- surface reaction WF6(ads) + B(ads) → WF5(ads) + BF(ads) on W(110): rev-vdW-DF2 (remark: DFT didn't follow the whole path) breaking W-F bond distance at the TS 2.00 Å, TS F···B distance (bond formation) 2.85 Å, absolute value of the transition-state imaginary frequency, frozen slab 83 1/cm, q_ads(TS), net Bader charge -1.84 e, ΔE_ZPE‡ for the forward reaction 0.02 eV